First-principles data

TaWMoN3 (space group P3m1), neutral Mo on the W site (Mo_W), 24-atom cell, from the pure elements by PET-OMAD-S (machine-learned potential) => energy of formation -0.41 eV